DFT results

With DD-RSH-CAM with spin-orbit coupling, we obtain for Zn4Ti3Ge3O16 in P1 a calculated Eg of 5.37 eV. Calculations on Cu₃W₂O₈ in #2 with HSE06 yield a calculated Eg of 1.57 eV. With G0W0 with spin-orbit coupling, we obtain for ordered Cd₀.₅Zn₀.₅SnAs₂ in #82 a calculated Eg of 0.29 eV. With HSE06, we obtain for Ag₂Te₃O₈ in #2 a calculated Eg of 2.78 eV. With DD-r²SCANH with spin-orbit coupling, we obtain for Pb3O4 in P21/c a calculated Eg of 3.49 eV. Experimentally, Pb3O4 (red lead, P42/mbc) has a band gap of 2.14 eV. Calculations on LiSi2As3 in Cc with r²SCAN+rVV10 yield a calculated Eg of 0.88 eV. Calculations on K₂AgCu₂SeS₂ in #63 with HSE06 yield a calculated Eg of 0.00 eV. Calculations on 2H-germanium carbide with HSE06 yield a calculated Eg of 3.26 eV. Calculations on ZnGaOF₃ in #31 with r²SCAN+rVV10 yield a calculated Eg of 3.18 eV. With r2SCAN, we obtain for MgZrN2 in I41/amd a calculated Eg of 1.00 eV. Calculations on Tl₂Mg₁₅Be₁₅S₃₂ in #3 (no spin) with r²SCANh yield a calculated Eg of 1.35 eV. Calculations on V2PTe2 in R-3m with r²SCAN+rVV10 yield a calculated Eg of 0.00 eV. With HSE06, we obtain for BaSiBO₄F in #14 a calculated Eg of 7.18 eV. With HSE06, we obtain for ZnGa4SnSi3O15 in P21/m a calculated Eg of 4.15 eV. Calculations on orthorhombic perovskite cesium lead chloride with DD-r²SCANH with spin-orbit coupling yield a calculated Eg of 3.02 eV. Calculations on Na₃VSe₄ in #19 with HSE06 yield a calculated Eg of 1.92 eV.